{"formula": "hexagonal TiRh3", "sg": "P6_3/mmc", "case": "Ru_Rh center, substituted fraction x = 1/18", "xc": "MACE-MPA-0 (machine-learned potential)", "substitutional energy [eV]": 0.4}